crystal	space group	functional	result
Co2HfGa2	I4/mmm	MACE-MPA-0 (machine-learned potential)	c44 56.78 GPa; Poisson's ratio (Hill) 0.382
NbMoN2	P-3m1	PET-MAD-S 1.6 (machine-learned potential)	c44 263.8 GPa; Poisson's ratio (Hill) 0.234; longitudinal sound velocity v_l (polycrystalline) 8.037 km s⁻¹; shear sound speed (polycrystalline) 4.735 km s⁻¹; Debye temperature Θ_D from the average sound velocity 715.2 K